Simulation summary

| crystal | space group | system | functional | quadrupolar coupling constant CQ for nitrogen-14 [MHz] | N↑ − N↓ in the atom's Voronoi cell [electrons] |
|---|---|---|---|---|---|
| wurtzite aluminum nitride | P6_3mc, #186 | gold incorporated on the aluminum sublattice, charge -1, spin 1/2, about C3v symmetry, nucleus: N with 3 Al at 1.86 Å and 1 Au at 2.15 Å, 2.15 Å from the atom with the most spin | r²SCAN on HSE06 geometries | 3.46 | 0.291 |